Simulation summary

crystal & symmetry & theory & volume per atom [Å³ per atom] \\
\hline
Pr$_2$PdBi$_4$ intermetallic & P$\bar{4}$m2, #115 & r2SCAN+rVV10 & 29.5 \\
Sr$_2$La$_8$Si$_5$CO$_{26}$ & P1, #1 & r²SCAN & 13.8 \\
ordered In$_{0.75}$Ga$_{0.25}$P & P$\bar{4}$3m, #215 & r2SCAN+rVV10 & 24.1 \\
barium tin oxide (Ba$_3$SnO$_5$) & I4/mcm, #140 & r²SCAN & 18.5 \\